PtGaSi (F-43m, no. 216); DFT-r2SCAN; calculated bandgap: 0.00 eV